DFT results

dissociative attachment process e + InCl3(CO) → Cl⁻ + InCl2(CO) in the gas phase by CCSD(T)//ωB97X-D3(BJ) (remark: not checked against measurements) → thermochemical threshold energy at 0 K 0.32 eV
pristine Ru(0001), reaction [C5H6O2]H* + Ta(NMe2)5 → [C5H6O2]Ta(NMe2)4* + HNMe2 (Ta(NMe2)5 = pentakis(dimethylamido)tantalum) at a full inhibitor layer of acetylacetone (enol) (bound by Hacac → C5H7O2* + ½ H2; 2.5 per nm²), 1.57 nm² cell by optB88-vdW//r2SCAN+rVV10 (remark: not checked against measurements) → reaction energy (from the separated reactants to the adsorbed products) -1.51 eV, reaction energy (from the separated reactants to the separated products) -0.84 eV
Ni/NiAl(100) (CsCl type, Al termination, 1 adatom/cell), 131 Å² surface cell by DFT-r2SCAN → mean Al-Ni bond length between added atoms and the substrate 2.34 Å, mean Ni-Ni bond length between added atoms and the substrate 2.84 Å
Σ3 (11-1)/(-1-15)[1-10] asymmetric tilt grain boundary in L12 Al3Sc by PBEsol + Landauer transport (remark: the same calculation in r2SCAN missed its lab check on pure metals' clean boundaries) → specific resistance 2.11 fΩ m², mean electron reflection probability (incident from the (11-1) grain) 52.8 %, mean electron reflection probability (incident from the (-1-15) grain) 55.7 %, Landauer conductance per area 0.2576 ×10¹⁵ S/m²
gas-phase reaction Al(CH3CH(CH3)O)I2 → AlHI2 + CH3C(CH3)O by RPBE//PBE0-D3(BJ) (remark: not checked against measurements) → reaction enthalpy at 298 K 131.3 kJ/mol
Cu on W(110)-supported pseudomorphic bilayer Mo (one adatom) by transition-state theory on RPBE with r2SCAN+rVV10's prefactor (remark: not checked against measurements; the added element's arrangement is assumed) → rate per path of hopping in the easiest direction (25 °C) 5e+08 s⁻¹, rate per path of hopping in the easiest direction (100 °C) 2.3e+09 s⁻¹, rate per path of hopping in the easiest direction (250 °C) 1.3e+10 s⁻¹, rate per path of hopping in the easiest direction (400 °C) 3.3e+10 s⁻¹
a-InGaZnO4 obtained at a quenching rate of 270 K ps⁻¹, O atom (neighbours In at 2.09 Å (which has 5 O), In at 2.20 Å (6 O), In at 2.36 Å (5 O), In at 2.50 Å (6 O); 3.47 Å from the defect) at an O vacancy holding one H (charge 0; as H on metal; the missing O was bonded to 1 In, 1 Ga and 2 Zn; nearest metals Zn at 1.7 Å, In at 2.1 Å, Ga at 2.3 Å, Zn at 2.4 Å and In at 3.4 Å) by DFT-r2SCAN (remark: not checked against measurements; a learned potential made the glass; it may ionize in a larger cell; this form is never the stable one in HSE06) → isotropic ¹⁷O hyperfine coupling -45.7 MHz, principal ¹⁷O hyperfine value (smallest in size) -37.5 MHz, principal ¹⁷O hyperfine value (middle in size) -37.7 MHz, principal ¹⁷O hyperfine value (largest in size) -62.0 MHz
gaseous IrF4, name: iridium tetrafluoride by B2GP-PLYP-D3(BJ)//ωB97X-D3(BJ) (remark: not checked against measurements; a ground state's spin is unsure) → adiabatic ionization energy 11.90 eV
an isolated pair of neutral As and Ir atoms, lowest electronic state found, relative to the separate atoms by scalar-relativistic MP2 (remark: not checked against measurements; lacks spin-orbit coupling, which matters here) → interaction energy (1 Å apart) 198.6 eV, interaction energy (1.1 Å apart) 123.6 eV, interaction energy (1.2 Å apart) 75.41 eV, interaction energy (1.3 Å apart) 44.82 eV, interaction energy (1.4 Å apart) 25.44 eV, interaction energy (1.5 Å apart) 13.13 eV
H2_i molecule in a-In-Ga-Zn-O at an In:Ga:Zn atomic ratio of 1:3:6 by DFT-r2SCAN (remark: a learned potential made the glass; not checked against measurements) → standard deviation over sites beside voids of the lowest single-hop barrier (charge 0, from H2 to one H on metal and a hydroxyl) 0.28 eV, standard deviation over sites beside voids of the lowest single-hop barrier (charge 0, H2 moves to another place) 0.37 eV
gas-phase negative-ion formation process HfCl + e⁻ → Cl⁻ + Hf by ωB97M-V//ωB97X-D3(BJ) (remark: not checked against measurements; an atom's spin-orbit lowering may be too small) → thermochemical threshold energy at 0 K 1.49 eV
decomposition of chemisorbed or physisorbed CH2NH to surface-bound CH2N and H on Al/Ir-terminated IrAl(110) by r2SCAN+rVV10//rev-vdW-DF2 (remark: not checked against measurements) → reaction energy (each species adsorbed separately) -0.40 eV
amorphous Ga-Zn-O with Ga:Zn = 1:1, Ga atom (neighbours O at 1.83, 1.85, 1.89 and 1.92 Å; nearest metal Zn at 2.93 Å; 4.14 Å from the defect) at an O vacancy (charge +1; the missing O was bonded to 1 Ga and 2 Zn; nearest metals Zn at 1.7 Å, Ga at 1.9 Å, Zn at 2.1 Å, Ga at 3.1 Å and Ga at 3.4 Å) by HSE06 on r2SCAN geometries (remark: not checked against measurements; a learned potential made the glass; this method's Ga and In couplings were 30 to 70% too small in two measured radicals; the isotropic part lacks core polarization; this form is never the stable one in HSE06) → isotropic ⁶⁹Ga hyperfine coupling 43.0 MHz, principal ⁶⁹Ga hyperfine value (smallest in size) 40.8 MHz, principal ⁶⁹Ga hyperfine value (middle in size) 41.1 MHz, principal ⁶⁹Ga hyperfine value (largest in size) 47.2 MHz
amorphous In-Zn-O with In:Zn = 1:1, In atom (bonded to 5 O; to 6 O without the defect; 2.73 Å from the defect) at an O vacancy (charge +2; the missing O was bonded to 3 In and 2 Zn; nearest metals In at 2.0 Å, In at 2.4 Å, Zn at 2.5 Å, Zn at 2.7 Å and In at 2.7 Å) by LAK on r2SCAN geometries (remark: such values missed their lab check, which had only other elements; a learned potential made the glass) → quadrupole coupling C_Q of ¹¹⁵In -210 MHz
the reaction RhCl3* + Si* → RhCl2* + SiCl* on Si-terminated MnP-type RhSi(011) (axes b < a < c) by harmonic transition-state theory on r2SCAN+rVV10//rev-vdW-DF2 (remark: the same calculation in rev-vdW-DF2 missed its lab check on barriers; the saddle has no imaginary mode on a rigid slab; the barrier may be too low, as DFT didn't follow the whole path) → log10 of the forward rate constant in s⁻¹ (200 °C, per site at unit coverages) 9.8, log10 of the forward rate constant in s⁻¹ (300 °C, per site at unit coverages) 10.3, log10 of the forward rate constant in s⁻¹ (400 °C, per site at unit coverages) 10.6, log10 of the backward rate constant in s⁻¹ (300 °C, per site at unit coverages) 5.4
periodic (111) heterostructure of alternating SrTiO3 and BaZrO3 perovskite layers, 3 and 1 cation planes in turn, stress-free, space group P1, pseudocubic axes a ≤ b ≤ c by DFT (LDA) (remark: not checked against measurements; functionals disagree on how polar it is; omits the quantum motion that keeps real SrTiO3 non-polar) → mean polar displacement of Ti along a 0.002 Å, mean polar displacement of Ti along b 0.019 Å, mean polar displacement of Ti along c 0.007 Å
GaN (000-1) surface, 2×2, Ga adatoms, otherwise adsorbate-free, neutral In atom on Ga's site, 1.05 nm² cell by r2SCAN+rVV10 → mean length of the In atom's bonds to the host (in an adatom's place) 2.21 Å, mean length of the In atom's bonds to the host (in the second atomic layer) 2.17 Å, mean length of the In atom's bonds to the host (in the fourth atomic layer) 2.11 Å, mean length of the In atom's bonds to the host (in the sixth atomic layer) 2.11 Å
amorphous In-Ga-Zn-O (In:Ga:Zn = 1:3:2), Ga atom (bonded to 4 O at 1.81 to 1.86 Å), defect-free, quenched sample 4 by LAK on r2SCAN geometries (remark: such values missed their lab check; a learned potential made the glass) → quadrupole coupling C_Q of ⁷¹Ga 16.1 MHz
titanium trialuminide (I4/mmm), Ni_Al, the lowest of the inequivalent sites, rich limits set by the pure elements or spontaneous vacancies, ignoring other compounds by PBEsol on r2SCAN geometries (remark: not checked against measurements) → solution energy (Ti-rich, Ni from bulk Ni) -0.07 eV, solution energy (Al-rich, Ni from bulk Ni) 0.47 eV
gas-phase ion-pair formation e⁻ + GaH(OiPr) → GaH⁻ + OiPr⁺ (rearranged) + e⁻ by B2GP-PLYP-D3(BJ)//ωB97X-D3(BJ) (remark: not checked against measurements) → thermochemical threshold energy at 0 K 8.03 eV
Rh (Fm-3m), free-standing 0.22 nm thick (111) film, 1 atomic layer, 300 K, current along [10-1] by DFT-r2SCAN (remark: not checked against measurements; magnetic here, unlike the bulk, perhaps spuriously) → ballistic conductance per width 9.22 G₀/nm, ballistic conductance per cross-sectional area 3.25 ×10¹⁵ S/m², ratio to the bulk's ballistic conductance per area 1.41, ratio to the bulk's conductivity (at the same constant relaxation time) 1.48, share of the ballistic conductance in the majority spin channel 30 %
bare TiSi2 (001) substrate (C54 phase), intact adsorbed hexafluorobutadiene, coverage 0.64 per nm² by r2SCAN on r2SCAN+rVV10 geometries (remark: the thin slab distorts; the surface is metastable, as it has a lower form; at best metastable, as a reacted form is lower) → work function with the adsorbate 3.97 eV
zinc-blende Si0.5Ge0.5, (P_Si–V_Si) defect complex, an ordered alloy, charge 0, spin 1/2, about C1 symmetry, nucleus: Si with 4 Ge at 2.39 to 2.42 Å, 5.91 Å from the atom with the most spin by DFT-HSE06 (remark: the ground state is unsure; the isotropic part lacks core polarization) → principal ²⁹Si hyperfine value (smallest in size) -11.6 MHz, principal ²⁹Si hyperfine value (middle in size) -12.0 MHz, principal ²⁹Si hyperfine value (largest in size) -24.1 MHz
aluminium (Fm-3m), Ti-F complex (substitutional Ti and off-center substitutional F on two Al sites), 108-site supercell, 3.52 Å apart, on lattice sites 3.99 Å apart, sharing 2 host neighbours, F beside 3 Al by RPBE on rescaled r2SCAN geometries (remark: the same calculation in r2SCAN missed its lab check on indium's pairs in Cu and Ag; takes r2SCAN's k-mesh correction, which is too large for this functional; may include binding to the vacancy beside F; the interaction reaches far, so further shells and periodic images may matter; may not be converged with the k-mesh) → binding energy (positive if they attract) 0.116 eV
(Ca, Zr)-codoped w-GaN with Ca on 8.33% and Zr on 8.33% of cation sites, (0001) film at +2% biaxial strain, one quasi-random Ga40Ca4Zr4N48 cell, single domain by DFT-r2SCAN (remark: not checked against measurements) → elastic constant C11 268 GPa, elastic constant C12 107 GPa, elastic constant C13 97 GPa, elastic constant C33 262 GPa, elastic constant C44 85 GPa
gas-phase EI fragmentation pathway Cu(OAc)2 + e⁻ → [Cu(OAc)]⁺ + OAc + 2e⁻ by r2SCAN-D4//ωB97X-D3(BJ) (remark: not checked against measurements) → thermochemical threshold energy at 0 K 11.86 eV
P21/c monoclinic phase of HfO2 with Ge dopants occupying 25% of cation sites, stress-free, one quasi-random Hf24Ge8O64 cell by r2SCAN+rVV10 (remark: the monoclinic phase is strongly distorted) → effective coordination number of Ge 5.5, mean bond length of Ge 1.908 Å, effective coordination number of Hf 6.1, mean bond length of Hf 2.094 Å, effective coordination number of O 2.9, mean bond length of O 2.035 Å
gas-phase reaction MoH2Cp2 + HOSiH2OSiH2OH → MoH(OSiH2OSiH2OH)Cp2 + H2, second reactant: a molecular model of a pair of neighbouring silanols; surface modeled: silica by transition-state theory with Eckart tunneling on PW6B95-D3(BJ)//ωB97X-D3(BJ) (remark: not checked against measurements; a proton relay through the neighboring OH wasn't searched, and can be far lower) → log10 of the rate constant in cm³ molecule⁻¹ s⁻¹ (100 °C, high-pressure limit) -35.7, log10 of the rate constant in cm³ molecule⁻¹ s⁻¹ (200 °C, high-pressure limit) -31.5, log10 of the rate constant in cm³ molecule⁻¹ s⁻¹ (300 °C, high-pressure limit) -28.8, log10 of the rate constant in cm³ molecule⁻¹ s⁻¹ (400 °C, high-pressure limit) -26.8
gas-phase reaction GeMe3Br → GeMe3 + Br by r2SCAN-D4//PBE0-D3(BJ) → bond dissociation enthalpy at 298 K 372.2 kJ/mol
polar Pca2₁ phase of HfO2 with 50 cat.% Zr, stress-free, one quasi-random Hf16Zr16O64 cell by DFT-HSE06 (remark: not checked against measurements) → Hill bulk modulus 216 GPa, Hill shear modulus 115 GPa
conversion of adsorbed CH2CCHCCH and adsorbed oxygen into adsorbed CHCCHCCH and adsorbed OH on Mo(321) by r2SCAN+rVV10//rev-vdW-DF2 (remark: the same calculation in rev-vdW-DF2 missed its lab check) → activation barrier from the separately adsorbed reactants 1.05 eV
monoclinic P21/c Hf0.5Zr0.5O2 with 18.8% cation-site Nd doping and 4.69% of O sites vacant for charge compensation, stress-free, one quasi-random Hf13Zr13Nd6O61 cell by HSE06 on r2SCAN+rVV10 geometries (remark: not checked against measurements; the polar phase is strongly distorted; a more distorted form of the stress-free monoclinic phase is lower) → energy relative to the polar Pca21 phase 17.4 meV per formula unit